First-principles data

- cubic cobalt monosilicide [P2_13], C at an interstitial site, a further low-energy position, C adjacent to 3 Co and 3 Si, 1.77 Å off the closest undisplaced Si site: r2SCAN meta-GGA partial charge on carbon from Bader analysis -2.05 e, V_Bader(C) 9.6 Å3
- clean Cu(111) surface, C atom (in CH3; bonded to 3 H, and to 3 Cu of the surface) of the adsorbed product of the step SiMe3* → SiMe2* + Me* (earlier: SiMe3(NMe2) dissociates at its bond to NMe2), surface coverage 1.14 nm⁻²: r2SCAN on r2SCAN+rVV10 geometries (remark: the product may have lower forms) net Bader charge of the carbon atom in the ground state -0.48 e, Bader charge on C in the core-hole state, including the charge of the hole -1.20 e, adsorbate Bader electron gain in the core-hole state (overstates charge transfer) 0.70